Computed values

Compound; Space group; Case; Functional; Remark; ΔE vs. the undeformed cell [meV per atom]
ordered NiGe0.5Si0.5; #11; uniaxial [100] strain of +1.2%; GGA-PBEsol; doubtful; 1.030